BaCaTi2O6 (space group P4/mmm), at 4 GPa / r2SCAN / ΔV/V_0 -2.037 %
tetragonal AlNbO4 (aluminum orthoniobate) (space group #115), at 5 GPa / PBEsol / ΔV/V_0 -2.435 %
trigonal IrCo2 (space group #164), at 10 GPa / PBEsol (remark: not the ground state) / ΔV/V_0 -3.392 %
WC-type niobium(III) nitride, at 2.5 GPa / PBE / ΔV/V_0 -0.779 %
rhombohedral BaZr3O6 (space group #155), at 15 GPa / PBEsol / ΔV/V_0 -8.177 %
tetragonal InAl2PAs2 (space group #119), at 0.5 GPa / r2SCAN / ΔV/V_0 -0.665 %
rhombohedral PbMgSSe (space group #160), at 6 GPa / PBE / ΔV/V_0 -11.48 %
tetragonal Sc4AlN5 (space group #139), at 2.5 GPa / PBE / ΔV/V_0 -1.205 %
hexagonal Cu2PBr (space group #187), at 2 GPa / PBE+D3(BJ) / ΔV/V_0 -4.322 %
tetragonal PbCdS2 (space group #123), at 1.5 GPa / PBE / ΔV/V_0 -2.418 %
trigonal In3Al3N2As4 (space group #156), at 1.5 GPa / PBEsol / ΔV/V_0 -1.884 %
tetragonal CoPd3Ni2Si3 (space group #119), at 6 GPa / r2SCAN / ΔV/V_0 -3.189 %
trigonal Pb2HgSe3 (space group #164), at 6 GPa / PBE / ΔV/V_0 -9.175 %
trigonal HgZnS2 (space group #156), at 2 GPa / LDA / ΔV/V_0 -2.579 %
NaLi2CuTiSe4 (space group P-42m), at 2 GPa / PBE / ΔV/V_0 -6.380 %
TaNbC2 (space group P-6), at 8 GPa / PBE / ΔV/V_0 -2.990 %